DFT results

rhombohedral GaBAsSb (space group R3m), +1.6% biaxial strain in the (0001) plane by DFT-PBEsol => C33 180.8 GPa, C44 48.88 GPa, energy relative to the unstrained structure 5.639 meV atom⁻¹, average in-plane stress (σ_xx + σ_yy)/2 (tensile > 0) 2.927 GPa, ν_VRH 0.197, polycrystalline P-wave velocity 5.180 km s⁻¹
tetragonal ordered GaP0.5Sb0.5 (space group I-42d) by DFT-PBEsol => C33 102.4 GPa, C44 52.47 GPa, ν_VRH 0.244, estimated Vickers hardness (empirical correlation) 6.176 GPa, polycrystalline P-wave velocity 4.876 km s⁻¹, v_t (polycrystal) 2.838 km s⁻¹